Simulation summary

At the DFT (r2SCAN) level, orthorhombic AlSiP3 (No. 62) (anion: P) shows a hydrolysis energy (forming PH3) of -1.88 eV per H₂O.